First-principles data

According to r2SCAN, Ti₅Si₃O (space group P6₃/mcm, No. 193) has a density of electronic states g(E) within roughly 0.4 eV on either side of the Fermi level of 0.503 states/eV per atom.
According to r2SCAN, Zr3Ti3GaSb2 (space group P-62m) has a density of electronic states g(E) within roughly 0.4 eV on either side of the Fermi level of 0.512 states/eV per atom.